Simulation summary

We ran detailed balance with unit sticking on r²SCAN+rVV10//rev-vdW-DF2 on the O3 adsorbate on Ru(10-15) (remark: the same calculation in rev-vdW-DF2 missed its lab check on binding energies; some starts fell apart, so it may be short-lived) and found that its log10(kd/s⁻¹) for desorption at 200 °C is -30.1, its log10(kd/s⁻¹) for desorption at 300 °C is -22.1 and its log10(kd/s⁻¹) for desorption at 400 °C is -16.5.